Relaxed structures from a DFT study of interstitial O near the interface of amorphous HfO2 on amorphous SiO2

They can include metastable forms and reference structures, such as a clean host or a free molecule. Learned potentials proposed many of the starting structures, and made any amorphous part.

A periodic cell (Hf80O301Si70), relaxed in HSE06:
451
Lattice="11 11 0 -11 11 0 0 0 24.3671" pbc="T T T"
Hf -2.964 7.344 0.14
O -3.973 14.678 0.057
O 7.018 14.688 0.072
Hf -7.647 10.779 0.218
Hf 3.274 10.773 0.228
Si -2.998 13.38 0.173
Si 7.967 13.37 0.188
Hf -2.974 18.364 0.16
O 0.759 8.694 0.459
O 1.203 3.274 0.55
O 1.187 14.277 0.564
O 0.85 19.789 0.633
Hf -6.661 7.607 0.904
Hf 4.32 7.62 0.875
O -3.947 12.262 0.928
O 6.998 12.266 0.939
O -1.712 2.803 1.065
Hf -0.414 4.615 1.133
O -1.688 13.816 1.068
O -4.744 8.022 1.202
O 6.228 8.02 1.218
Hf -0.407 15.644 1.151
Hf -0.213 10.307 1.259
O -9.299 11.3 1.291
O 1.569 11.266 1.257
O -1.955 8.719 1.381
O -2 19.7 1.428
Hf -0.138 21.483 1.444
O -2.284 5.832 1.486
Hf -3.718 10.095 1.469
Hf 7.253 10.092 1.497
O -2.279 16.823 1.489
O -7.477 9.323 1.856
O 3.395 9.28 1.861
O -6.961 11.922 1.853
O 3.938 11.898 1.874
O -1.939 11.145 1.961
O 8.994 11.148 1.978
Hf -8.706 13.143 2.042
Hf 2.189 13.108 2.084
O 0.646 5.861 2.27
O 0.652 16.897 2.288
O 3.459 6.712 2.455
O -6.829 14.401 2.511
O 4.178 14.394 2.517
O 3.438 17.731 2.475
Hf -5.322 12.971 2.691
Hf 5.632 12.963 2.696
O 0.124 1.324 2.894
O 0.22 9.102 2.931
O -5.125 10.818 2.925
O 5.8 10.803 2.922
O 0.207 12.527 2.972
O -3.597 14.022 2.976
O 7.357 14.021 2.967
O 0.186 20.159 3.023
Hf -1.784 1.884 3.101
Hf -1.733 12.889 3.092
O -1.194 4.117 3.206
Hf -3.108 4.97 3.216
Hf 1.651 7.62 3.207
O -1.159 15.136 3.225
Hf -3.074 15.971 3.218
Hf 1.621 18.656 3.223
O -3.438 9.141 3.28
O 7.526 9.169 3.327
O 1.471 3.433 3.373
Hf -1.643 8.287 3.404
O 1.6 14.531 3.418
Hf -1.676 19.316 3.427
Hf -7.245 10.486 3.488
Hf 3.693 10.461 3.492
O -5.027 5.51 3.635
O -4.99 16.528 3.614
Hf 4.045 5.112 3.672
Hf 3.99 16.09 3.671
O -8.442 12.037 3.887
O 2.538 12.021 3.933
Hf 0.384 4.981 4.294
O -2.642 6.676 4.317
Hf 0.406 16.015 4.325
O -2.656 17.692 4.328
O -0.061 7.105 4.393
O -8.232 8.8 4.435
O -2.785 11.594 4.352
O 8.162 11.608 4.364
O -0.083 18.125 4.407
O 2.208 5.958 4.55
O 2.75 8.756 4.451
O -5.658 12.708 4.609
O 5.359 12.701 4.636
O 2.198 17.021 4.6
Hf -4.293 10.096 4.837
Hf 6.64 10.146 4.851
Hf 1.115 1.961 4.961
Hf 1.122 13.005 5.003
O -1.004 2.318 5.149
O -6.284 10.183 5.199
O 4.652 10.195 5.208
O -0.999 13.338 5.187
O 3.877 3.89 5.293
O -1.702 9.091 5.296
O 3.893 14.911 5.332
O -1.717 20.101 5.333
O -3.337 4.436 5.426
O -4.833 8.181 5.444
O 6.143 8.212 5.448
O -3.34 15.448 5.428
O 4.519 6.283 5.575
O 4.49 17.311 5.575
Hf -4.448 6.233 5.687
O -10.716 11.164 5.675
O 0.3 11.185 5.711
Hf -4.421 17.273 5.659
O 1.269 3.869 5.785
O 1.277 14.904 5.821
O -0.808 5.296 5.994
O -0.813 16.316 6.015
Hf -6.867 8.387 6.122
Hf 4.113 8.386 6.124
Hf 9.199 11.339 6.074
Hf -1.78 11.371 6.084
Hf -1.162 7.294 6.2
Hf -1.156 18.316 6.23
Hf -6.564 13.206 6.322
Hf 4.456 13.22 6.343
Hf 2.729 5.151 6.546
Hf -1.894 3.62 6.567
O -8.582 12.636 6.592
O 2.438 12.677 6.626
Hf -1.907 14.642 6.567
Hf 2.764 16.175 6.592
O -3.677 10.665 6.68
O 7.298 10.668 6.694
O -2.933 6.786 7.059
O -2.941 17.79 7.069
O 0.477 19.063 7.13
O 0.429 8.045 7.151
Hf 0.829 10.075 7.249
O 8.389 12.84 7.15
O -2.616 12.856 7.156
Hf 0.842 21.103 7.227
O 3.014 7.065 7.293
O -8.211 9.724 7.335
O 2.787 9.757 7.327
O -6.101 11.576 7.523
O 4.891 11.576 7.529
O 3.171 18.037 7.455
O -5.072 13.887 7.562
O 5.92 13.899 7.599
O 9.822 10.326 7.759
O -1.185 10.353 7.779
O 3.441 3.671 7.885
O 5.072 8.738 7.898
O -5.909 8.758 7.881
O 3.431 14.712 7.949
O 0.008 3.05 7.997
O 1.252 5.476 8.032
O 0.035 14.058 8.029
O 1.263 16.534 8.021
O -5.161 5.78 8.085
O -5.16 16.786 8.142
Hf -4.215 11.973 8.216
Hf 6.771 11.995 8.224
Hf 1.835 2.264 8.488
O -2.183 4.269 8.462
Hf 1.845 13.253 8.512
O -2.164 15.276 8.473
O -10.098 11.476 8.692
O 0.922 11.454 8.714
Hf 1.68 7.38 8.792
Hf 1.684 18.435 8.791
Hf -6.96 10.353 8.936
Hf 4.02 10.352 8.935
Hf -3.197 6.038 8.951
Hf -3.191 17.039 8.97
Hf -0.175 4.618 9.249
Hf -5.844 14.97 9.177
Hf 5.119 15.021 9.245
Hf -0.151 15.647 9.24
O -1.199 6.486 9.293
Hf -6.084 7.386 9.325
O -1.188 17.514 9.251
Hf 4.954 7.403 9.368
O -7.662 12.289 9.487
O 3.351 12.296 9.511
O 3.606 5.732 9.558
O 3.196 8.478 9.614
O 0.442 8.92 9.595
O -4.885 10.448 9.568
O 6.093 10.475 9.572
O -2.557 12.113 9.644
O 0.434 19.948 9.593
O -7.799 8.509 9.655
Hf 10.11 10.803 9.729
O 8.434 12.115 9.654
O -4.056 7.608 9.805
O 6.968 7.631 9.808
Hf -0.881 10.815 9.751
O 3.818 16.806 9.942
O -5.019 13.201 10.026
O 5.967 13.219 10.056
O -4.108 4.629 10.187
O -4.097 15.6 10.172
O 1.358 3.506 10.287
O 1.404 14.567 10.304
O 1.082 6.236 10.533
O 1.089 17.281 10.48
Hf -2.994 13.899 10.58
Hf 7.954 13.897 10.598
O -1.914 9.281 10.672
O 9.09 9.286 10.669
O -1.178 3.673 10.889
O 4.035 6.213 10.871
Hf -0.574 7.672 10.912
O -7.029 14.682 10.937
O -1.15 14.725 10.896
Hf -0.59 18.675 10.894
Hf -3.93 9.364 10.982
Hf 7.074 9.402 10.978
O 3.994 14.659 11.021
O -0.176 11.963 11.143
O -0.154 0.862 11.171
O -5.865 8.366 11.279
O 5.172 8.48 11.272
O -7.082 10.622 11.25
O 3.844 10.621 11.288
Hf -6.805 12.714 11.367
Hf 4.177 12.687 11.408
Hf 2.61 16.102 11.449
Hf 2.511 5.025 11.605
Hf 0.247 2.588 11.887
O -2.021 6.655 11.918
Hf 0.287 13.662 11.925
O -2.061 17.644 11.86
Si -6.815 9.336 12.189
Si 4.19 9.359 12.228
O -3.682 10.887 12.175
O 7.328 10.904 12.179
O -8.616 12.964 12.349
O 2.367 12.915 12.39
O -3.128 13.422 12.439
O 7.841 13.436 12.463
O 0.374 7.882 12.6
O 0.37 18.793 12.578
O -5.565 12.601 12.881
O 5.421 12.574 12.915
O 0.968 4.341 12.979
O -3.746 8.214 12.983
O 7.236 8.204 12.969
O -8.094 8.728 12.965
O 2.954 8.698 13.032
Si -4.011 12.196 13.048
O 0.988 15.398 13.028
O 3.49 16.937 13.014
Si 6.98 12.194 13.069
O 3.3 5.786 13.273
Si -2.604 7.074 13.337
Si -2.636 18.04 13.291
O -5.803 9.748 13.421
O 5.205 9.766 13.456
O 0.334 1.933 13.787
Si -9.135 12.471 13.841
O 0.313 12.953 13.806
O 1.84 10.813 13.927
O -9.001 10.899 13.945
Si 1.813 12.398 13.864
Si 0.055 7.598 14.142
Si 6.147 8.655 14.146
O -3.323 16.841 14.12
Si 0.042 18.604 14.131
O -3.278 5.876 14.175
Si -4.834 8.691 14.152
O -1.379 4.129 14.276
O -1.544 7.825 14.312
Si -8.729 9.383 14.321
O -1.566 18.774 14.266
Si 0.206 4.546 14.446
O -5.636 7.334 14.448
O 5.314 7.305 14.383
Si 2.28 9.351 14.372
O -1.355 15.226 14.444
Si 4.321 17.073 14.383
Si 4.29 6.027 14.501
Si 0.249 15.608 14.502
O -3.585 11.931 14.585
O 7.424 11.905 14.593
O 5.065 15.644 14.602
O 0.38 6.125 14.67
O -5.927 15.62 14.731
O 0.436 17.186 14.764
O -8.192 13.184 14.915
O 0.913 19.729 14.879
O 0.993 8.6 14.974
O 2.797 12.999 14.968
Si -2.603 4.765 15.146
Si -2.647 15.849 15.218
O -3.928 9.405 15.287
O 7.048 9.353 15.295
O -7.662 9.305 15.521
O 3.346 9.411 15.58
Si -3.274 10.859 15.73
O -3.788 3.832 15.751
O 0.694 3.877 15.828
Si 7.621 10.83 15.756
O -3.77 14.832 15.827
O 3.457 17.302 15.752
O 3.571 6.342 15.931
O 0.759 14.901 15.864
Si 5.599 14.936 15.96
Si -5.387 14.876 16.066
O -1.701 10.931 16.158
O 4.977 13.471 16.245
O 9.152 10.893 16.306
O -6.056 13.413 16.324
O -1.854 5.431 16.408
Si -7.619 12.994 16.412
Si 3.459 12.967 16.434
O -2.089 16.728 16.457
O 0.396 12.419 16.845
O 0.259 1.444 16.854
O -7.957 11.507 16.912
Si -7.621 9.946 16.995
O 6.725 11.245 17.028
Si 0.868 2.943 17.129
Si 3.392 9.928 17.102
O -3.994 11.255 17.11
O 3.29 11.522 17.106
Si 0.967 13.935 17.137
O 5.05 15.831 17.213
Si 4.153 17.191 17.217
Si 4.378 6.193 17.328
O 2.469 2.91 17.392
O 5.667 7.164 17.444
Si -0.924 11.642 17.402
O 2.566 13.926 17.383
O -5.928 15.721 17.356
O -5.777 7.361 17.534
O -6.14 9.897 17.523
Si 9.97 11.671 17.475
O 4.806 9.599 17.75
Si -2.101 5.722 17.965
O -8.548 9.079 17.985
O 2.359 9.116 18.04
O -3.45 6.525 18.117
Si -1.989 16.777 18.058
Si 6.16 10.306 18.189
Si -4.786 10.361 18.169
O -1.768 12.782 18.212
O 9.102 12.828 18.235
O 3.026 17.447 18.353
O 0.129 3.469 18.478
O -0.874 6.59 18.514
O 3.346 6.609 18.493
O 7.125 9.058 18.542
O -0.593 10.535 18.541
O 0.254 14.411 18.515
O -0.622 17.502 18.511
Si -4.588 7.49 18.617
O -4.018 9.001 18.594
O 10.373 10.628 18.646
O -2.183 15.299 18.649
Si 6.59 7.539 18.713
O -2.308 4.357 18.79
O -3.143 17.605 18.757
Si -1.244 14.072 19.044
Si -1.345 3.109 19.07
Si 2.63 7.93 19.12
Si 2.639 18.876 19.055
O 5.944 11.204 19.493
O -5.037 11.251 19.473
O 1.229 7.482 19.696
O 1.271 18.687 19.829
Si -0.325 7.217 19.883
Si -0.259 18.245 19.898
O -5.04 7.05 20.113
O 5.835 7.282 20.112
Si -1.077 10.213 20.057
Si 9.883 10.201 20.133
O -7.26 8.352 20.159
O -1.058 8.615 20.249
O -1.112 19.592 20.2
O 3.542 8.482 20.357
O -2.563 10.765 20.35
O 8.399 10.744 20.458
Si -3.969 11.495 20.641
O -1.37 2.847 20.68
Si 6.982 11.473 20.683
O -1.336 13.877 20.661
O -3.791 13.079 20.783
O 7.162 13.061 20.799
O -0.552 6.156 21.09
Si -6.236 7.522 21.1
O -0.079 10.95 21.103
O -0.478 17.196 21.118
Si 4.662 7.618 21.156
O -0.124 21.871 21.229
Si -2.688 2.826 21.629
Si -2.651 13.856 21.613
O 3.92 6.288 21.693
O 3.934 17.274 21.703
O -3.228 4.297 21.993
O -4.624 10.927 21.988
O 6.284 10.935 22.024
O -3.214 15.319 21.984
O -5.573 8.471 22.255
O 5.371 8.472 22.354
O 1.008 1.873 22.582
Si -0.344 6.578 22.642
O 1.025 7.508 22.551
Si 0.423 11.349 22.578
O 0.98 12.887 22.584
Si -10.568 11.341 22.662
O -5.809 15.236 22.66
O 5.18 15.218 22.675
Si -0.346 17.613 22.679
O 1.008 18.553 22.687
O 2.588 4.124 22.763
O 2.579 15.121 22.785
Si 3.868 5.153 22.86
O 1.716 10.295 22.902
Si 3.864 16.144 22.878
Si -4.838 9.715 22.993
O -9.259 10.304 22.977
O 8.499 13.03 23.045
O -2.453 13.064 23.031
Si -4.331 4.618 23.144
O -1.583 7.442 23.14
Si 6.109 9.735 23.051
Si -4.32 15.627 23.139
O -1.606 18.463 23.146
Si 1.973 2.815 23.499
Si 1.582 8.686 23.468
Si 1.953 13.812 23.512
O -4.226 6.148 23.553
O -4.221 17.147 23.576
Si 1.595 19.716 23.597
O -0.22 5.344 23.69
O -0.232 16.365 23.71
O 3.16 8.638 23.83
O -3.477 9.333 23.78
O 7.487 9.361 23.81
O -0.578 11.016 23.768
O -7.803 8.635 23.861
O 10.482 11.075 23.907
O -7.889 12.83 24.108
O 3.07 12.796 24.099
O 3.916 5.937 24.262
O -5.703 10.291 24.251
O 5.235 10.281 24.315
O 3.924 16.93 24.278

A periodic cell (Hf80O301Si70, charge -1, net moment 1 μB), relaxed in HSE06:
451
Lattice="11 11 0 -11 11 0 0 0 24.3671" pbc="T T T"
Hf -2.969 7.37 0.094
O -3.957 14.65 0.119
O 7.016 14.664 0.069
Hf -7.632 10.809 0.225
Si 7.977 13.339 0.156
Si -2.957 13.363 0.225
Hf -2.98 18.37 0.219
Hf 3.221 10.752 0.27
O 0.81 8.608 0.492
O 1.22 3.313 0.573
O 1.146 14.279 0.55
O 0.807 19.85 0.623
Hf -6.672 7.624 0.915
Hf 4.317 7.637 0.908
O 7.012 12.21 0.878
O -1.701 2.794 1.022
O -3.903 12.236 0.958
Hf -0.43 4.632 1.11
O -1.647 13.816 1.094
O -4.74 8.06 1.206
Hf -0.223 10.196 1.249
Hf -0.386 15.679 1.192
O -2.293 5.753 1.285
O 6.222 8.046 1.287
O -9.282 11.325 1.31
O -1.958 8.682 1.411
O 1.497 11.26 1.362
O -2.279 16.736 1.382
Hf -3.668 10.102 1.506
Hf -0.117 21.531 1.469
Hf 7.299 10.092 1.565
O -2.045 19.666 1.55
O -7.422 9.365 1.845
O 3.401 9.299 1.862
O -6.947 11.944 1.85
O 3.907 11.875 1.878
O -1.838 11.175 2.018
O 9.019 11.181 2.027
Hf -8.703 13.175 2.067
Hf 2.229 13.203 2.09
O 0.543 5.917 2.315
O 0.536 17.052 2.338
O 3.377 6.741 2.447
O 4.199 14.311 2.411
O -6.844 14.412 2.468
O 3.367 17.76 2.453
Hf -5.298 12.992 2.621
Hf 5.64 12.913 2.661
O 0.162 1.4 2.89
Hf -3.234 4.915 2.931
O 5.79 10.807 2.903
O -5.064 10.869 2.913
O 7.361 13.936 2.871
O 0.185 9.064 2.986
O -3.541 13.98 2.973
Hf -1.742 1.935 3.133
O 0.314 12.852 3.091
Hf -3.105 15.967 3.111
O 0.202 20.219 3.06
O -1.256 4.146 3.154
Hf -1.682 12.918 3.152
O 1.874 14.905 3.213
Hf 1.602 7.595 3.264
O -3.356 9.231 3.33
O -1.157 15.191 3.251
Hf 1.628 18.714 3.28
O 1.486 3.509 3.385
O -5.147 5.454 3.393
O -5.042 16.531 3.443
Hf -1.643 8.241 3.528
O 7.613 9.352 3.481
Hf -7.213 10.526 3.494
Hf 3.62 10.5 3.502
Hf 3.999 5.13 3.608
Hf 3.785 15.986 3.55
Hf -1.639 19.405 3.595
O -8.405 12.101 3.905
O -2.783 6.599 3.992
O 2.579 12.159 3.974
O -2.745 17.741 4.092
Hf 0.288 4.998 4.337
Hf 0.372 16.134 4.336
O -8.163 8.853 4.395
O -2.668 11.6 4.443
O 2.686 8.823 4.465
O 8.23 11.703 4.46
O -5.584 12.776 4.549
O 2.157 5.99 4.554
O -0.11 7.082 4.556
O 5.444 12.694 4.647
O 2.198 17.114 4.644
O -0.054 18.213 4.569
Hf -4.233 10.186 4.872
Hf 6.603 10.341 4.907
Hf 1.161 2.072 4.99
Hf 1.105 13.04 5.079
O -0.994 2.474 5.174
O -3.494 4.402 5.218
O -6.208 10.233 5.157
O 4.596 10.295 5.194
O 3.89 3.981 5.267
Hf -4.434 6.292 5.341
O -1.044 13.389 5.256
O 3.887 14.946 5.294
O -3.438 15.52 5.313
O 4.501 6.404 5.437
O -4.771 8.256 5.385
O 6.106 8.368 5.372
Hf -4.419 17.427 5.438
O -1.779 8.862 5.461
O 0.278 11.232 5.643
O -10.687 11.284 5.64
O 4.568 17.329 5.607
O -1.592 20.121 5.55
O 1.275 14.955 5.714
O 1.265 3.957 5.808
O -0.923 5.274 6.043
O -0.893 16.353 5.993
Hf -6.772 8.412 6.118
Hf 4.123 8.468 6.111
Hf 9.262 11.388 6.165
Hf -6.467 13.303 6.236
Hf -1.779 11.481 6.259
Hf 4.452 13.28 6.319
Hf -2.156 3.701 6.464
Hf 2.763 5.252 6.518
Hf -1.13 7.257 6.518
Hf -2.053 14.728 6.498
Hf -1.033 18.351 6.51
O -8.481 12.77 6.556
Hf 2.783 16.254 6.601
O -3.639 10.766 6.731
O 2.441 12.747 6.672
O 7.383 10.681 6.769
O -3.039 17.932 6.87
O -3.125 6.585 6.984
O -8.033 9.846 6.953
Hf 0.95 10.1 7.106
Hf -9.938 10.228 7.125
O 0.602 8.074 7.179
O 2.893 9.861 7.209
O 8.407 12.883 7.207
O 0.662 19.266 7.236
O 3.193 7.084 7.437
O -6.031 11.697 7.396
O -2.515 12.928 7.411
O 4.944 11.665 7.505
O -5.014 13.992 7.508
O 3.199 18.097 7.491
O 5.95 13.981 7.561
O -1.028 10.243 7.724
O 3.466 3.822 7.891
O 1.239 5.537 7.93
O -5.899 8.857 7.895
O 5.089 8.854 7.857
O 10.142 10.627 7.911
O 1.211 16.598 7.896
O 0.022 14.095 7.977
O 3.423 14.786 7.967
O 0.175 2.914 8.129
O 5.709 5.887 8.073
Hf 6.791 12.045 8.27
Hf -4.225 12.055 8.347
O -2.232 15.542 8.283
O -2.171 4.3 8.419
Hf 2.032 2.343 8.522
O -5.399 5.852 8.547
O 1.05 11.39 8.643
Hf 1.772 13.297 8.602
Hf -7.136 10.573 8.707
O -9.264 11.319 8.678
O -1.131 17.919 8.659
Hf -3.257 17.254 8.802
Hf 1.74 7.35 8.892
Hf 4.008 10.47 8.903
Hf 1.715 18.399 8.895
Hf -3.314 6.094 8.993
O -1.255 6.636 8.959
Hf -0.176 4.61 9.117
Hf -5.78 15.05 9.086
Hf -0.328 15.696 9.144
Hf 5.142 14.973 9.246
Hf 4.843 7.475 9.26
Hf -6.197 7.611 9.429
O -7.902 8.846 9.511
O -2.78 11.072 9.544
O 3.395 12.412 9.543
O 3.158 8.701 9.565
O 6.058 10.535 9.587
O -5.25 10.739 9.636
O -7.285 12.628 9.566
O -4.058 7.802 9.734
O 6.858 7.809 9.671
O 0.455 8.81 9.704
Hf -0.782 10.552 9.735
O 8.448 12.044 9.727
O 3.422 6.141 9.945
Hf 10.095 10.698 9.885
O 0.412 19.93 9.888
O 6.032 13.241 10.041
O -4.694 13.469 10.046
O -4.277 15.965 10.11
O 3.257 17.348 10.131
O -4.029 4.587 10.21
O 1.522 3.59 10.281
O 1.165 14.571 10.322
O 0.73 17.131 10.287
O 0.88 6.103 10.403
O -1.956 17.213 10.46
Hf 8.036 13.891 10.61
Hf -3.824 9.672 10.689
O -1.485 14.697 10.715
O -1.083 3.664 10.82
O 9.005 9.22 10.781
Hf -0.645 7.514 10.889
O -1.792 9.187 10.913
O -0.126 11.937 10.941
O 3.9 14.834 10.924
O 0.065 0.939 10.977
Hf 6.966 9.411 10.974
O -6.839 14.878 10.976
Hf -0.579 18.611 10.966
O 5.066 8.4 11.261
O -5.884 8.657 11.26
O 3.933 10.712 11.333
Hf 2.591 5.121 11.446
Hf -6.515 12.875 11.396
Hf -3.386 14.664 11.384
Hf 4.103 12.809 11.464
Hf 2.339 16.2 11.504
O -2.181 6.449 11.683
Hf 0.406 2.671 11.812
O -6.987 10.986 11.767
Hf -0.19 13.594 11.884
Si 4.163 9.381 12.209
O -3.773 10.893 12.223
O 7.317 10.867 12.238
Si -6.724 9.527 12.345
O 2.346 12.983 12.398
O -8.434 13.111 12.368
O 0.921 18.18 12.351
O 0.448 7.486 12.519
O -2.302 13.145 12.468
O 7.908 13.405 12.465
O -3.217 16.339 12.502
O -4.768 13.316 12.612
O 7.221 7.988 12.947
O -3.792 8.106 12.889
O 5.449 12.647 12.898
O 0.935 4.4 13
O -8.046 8.811 12.966
O 2.866 8.786 12.955
Si -3.554 12.252 13.012
O 0.744 15.354 12.955
O 3.469 5.917 13.064
Si -2.711 6.907 13.128
Si 6.991 12.202 13.073
O 3.37 16.837 13.117
O -1.37 18.334 13.09
Si -2.877 17.654 13.317
O 5.237 9.677 13.428
O 0.42 1.966 13.69
O -5.77 9.725 13.658
Si -9.045 12.508 13.781
Si 1.716 12.473 13.815
O 0.201 12.987 13.791
Si 0.195 18.301 13.762
O 1.707 10.88 13.869
O -3.358 5.704 13.992
O -9.066 10.93 13.95
Si 0.03 7.439 14.06
O -1.579 7.604 14.063
Si -4.757 8.58 14.131
Si 6.207 8.604 14.133
Si -8.858 9.388 14.243
Si 2.132 9.409 14.275
Si 4.287 6.053 14.431
O -5.618 7.244 14.424
O -1.502 15.179 14.425
Si 4.297 17.014 14.415
O 0.688 19.674 14.436
O -1.384 4.128 14.459
Si 0.216 4.517 14.495
O 5.353 7.296 14.507
Si 0.12 15.486 14.474
O -3.479 11.911 14.581
O 7.428 11.925 14.612
O -5.93 15.64 14.673
O 5.008 15.569 14.657
O 0.396 6.085 14.835
O 0.826 8.632 14.789
O 0.266 17.095 14.786
O -8.112 13.133 14.921
O -3.024 17.285 14.878
O 2.685 13.033 14.967
Si -2.694 4.792 15.158
O -3.779 9.282 15.236
O 7.181 9.347 15.199
O 3.19 9.424 15.485
Si -2.549 15.839 15.478
O -8.024 9.219 15.609
Si -3.298 10.778 15.707
Si 7.757 10.814 15.712
O 0.747 3.795 15.846
O 3.42 6.287 15.797
O 7.17 14.802 15.79
O 0.69 14.85 15.835
O 3.526 17.311 15.835
O -3.808 14.92 15.912
Si 5.551 14.85 16.003
Si -5.425 14.935 16.047
O 9.324 10.864 16.178
O -1.783 10.895 16.282
O -5.997 13.442 16.3
O 4.895 13.385 16.267
O -2.172 5.73 16.375
Si -7.538 12.966 16.413
Si 3.34 12.962 16.433
O -1.661 16.146 16.766
O 0.396 1.353 16.875
O -7.783 11.477 16.938
O 0.286 12.45 16.878
Si -7.715 9.885 17.034
Si 3.373 9.947 16.989
O -4.225 11.173 16.958
Si 0.954 2.873 17.147
O 7.027 11.176 17.097
O 3.082 11.516 17.079
Si 0.871 13.953 17.159
Si 4.1 6.157 17.265
O 5 15.705 17.283
O -6.05 15.774 17.295
Si 4.295 17.173 17.259
O 2.554 2.869 17.401
O 4.902 9.806 17.374
Si 10.066 11.6 17.433
O 2.472 13.935 17.401
O -5.425 7.141 17.464
O -6.228 9.615 17.542
Si -1.007 11.675 17.469
O 5.207 7.291 17.563
Si -2.031 5.769 17.973
O 2.492 9.056 17.993
O -8.656 9.164 18.129
Si -4.893 10.281 18.102
Si 6.213 10.265 18.122
O -3.485 17.378 18.139
O 9.195 12.76 18.18
Si -2.078 16.654 18.224
O -1.871 12.833 18.251
O 2.987 6.423 18.404
O -0.66 6.491 18.433
O 3.241 17.6 18.41
O 0.227 3.371 18.511
O 7.001 8.912 18.541
O 0.144 14.456 18.531
O -2.205 4.286 18.561
Si 6.413 7.41 18.621
O -4.003 9.02 18.577
O 10.397 10.545 18.625
O -0.605 10.595 18.602
O -3.177 6.594 18.687
Si -4.477 7.481 18.721
O -0.947 17.669 18.694
Si -1.291 3.059 19.006
Si 2.621 7.867 19.081
O -2.262 15.341 19.128
Si 2.625 18.922 19.137
Si -1.301 14.053 19.171
O 5.927 11.124 19.446
O -5.076 11.247 19.374
Si -0.307 7.22 19.833
O 1.213 7.706 19.784
O 1.244 18.5 19.779
Si -0.308 18.277 20.025
O 5.964 7.04 20.131
O -5.162 7.156 20.145
O -1.174 8.558 20.141
Si -1.13 10.166 20.071
O 3.715 8.325 20.197
Si 9.91 10.259 20.15
O -7.392 8.435 20.332
O -2.608 10.743 20.35
O 8.394 10.754 20.368
O -1.017 19.675 20.403
O -1.425 2.873 20.619
Si 6.966 11.449 20.629
Si -4.032 11.454 20.583
O 7.125 13.042 20.737
O -3.829 13.03 20.813
O -1.314 13.688 20.761
O -0.522 6.154 21.041
Si 4.774 7.514 21.124
Si -6.324 7.556 21.183
O -0.114 10.822 21.152
O 10.852 11.027 21.222
O -0.523 17.207 21.217
Si -2.737 2.823 21.576
O 3.965 6.257 21.724
Si -2.666 13.757 21.667
O 3.88 17.258 21.724
O -4.721 10.838 21.889
O -3.295 4.285 21.961
O 6.327 10.914 21.994
O -3.18 15.239 22.045
O 5.447 8.45 22.274
O -5.616 8.422 22.375
O 1.027 7.49 22.538
O 1.003 1.938 22.606
Si -0.337 6.556 22.605
Si 0.398 11.285 22.601
O 0.953 12.825 22.594
Si -10.579 11.413 22.68
O -5.774 15.207 22.71
O 5.145 15.211 22.71
O 1.006 18.615 22.68
O 2.616 4.15 22.79
O 2.552 15.087 22.787
Si -0.332 17.656 22.76
Si 3.915 5.142 22.908
O 1.707 10.254 22.949
Si 3.822 16.131 22.904
Si -4.857 9.717 23.006
Si 6.106 9.73 23.035
O -9.279 10.356 22.968
O 8.477 13.033 22.991
O -1.581 7.426 23.096
O -2.477 12.977 23.084
Si -4.357 4.608 23.151
Si -4.283 15.598 23.189
O -1.583 18.507 23.245
Si 1.985 2.852 23.526
Si 1.605 8.628 23.481
Si 1.904 13.786 23.518
O -0.192 5.326 23.647
O -4.245 6.138 23.563
O -4.185 17.13 23.59
Si 1.576 19.779 23.603
O 3.18 8.582 23.82
O -3.471 9.366 23.767
O -0.605 10.936 23.782
O -0.154 16.411 23.764
O -7.828 8.675 23.884
O 7.456 9.368 23.86
O 10.477 11.134 23.928
O -7.883 12.855 24.114
O 5.141 10.277 24.218
O -5.696 10.356 24.238
O 3.012 12.787 24.15
O 3.976 5.927 24.308
O 3.882 16.935 24.293
